DFT results

## Y4GaInSb6 (Cm)
r²SCAN results
DOS near E_F (about ±0.4 eV): 0.171 states/eV per atom